First-principles data

## TiN (100)/Ba3MgNb2O9 (01-11) interface
r2SCAN+rVV10 results
shortest interatomic distance across the interface: 2.01 Å
interface dipole (ID): -0.852 eV

## hexagonal CdSe (0001)A/TiS2 (0001) interface
r2SCAN+rVV10 results
ideal work of separation (W_sep): 0.416 J/m2
shortest interatomic distance across the interface: 2.14 Å
interface dipole (ID): -0.838 eV

## junction between KxAg1−xNbO3 (x = 0.5) and KNbxSb1−xO3 (x = 0.25), (001) orientation, at the in-plane lattice constant of SrTiO3
a dielectric-dependent hybrid + spin-orbit coupling results
barrier height for holes going from the first layer to the second layer: 0.995 eV
theoretical band gap Eg of the first layer: 2.59 eV
theoretical band gap Eg of the second layer: 3.64 eV

## InSb (110)/Ag2BaGeS4 (001) interface
r2SCAN+rVV10 results
ideal work of separation (W_sep): 0.443 J/m2
shortest interatomic distance across the interface: 2.70 Å
interface dipole (ID): 0.0341 eV